underdense amorphous InGaZnO$_{4}$ of density 5.24 g/cm³, Zn atom (neighbours O at 1.86, 1.91, 2.02 and 2.24 Å; nearest metal Zn at 2.73 Å; 2.26 Å from the defect) at an O vacancy (charge +1; the missing O was bonded to 2 In and 2 Zn; nearest metals In at 1.8 Å, In at 2.1 Å, Zn at 2.2 Å, Zn at 2.3 Å and Ga at 3.4 Å)
functional: HSE06 on r2SCAN geometries
remark: a learned potential made the glass; this form is never the stable one in HSE06
net s spin on the atom (in its PAW sphere): -0.001 electrons
net p spin on the atom (in its PAW sphere): 0.002 electrons
net d spin on the atom (in its PAW sphere): 0.009 electrons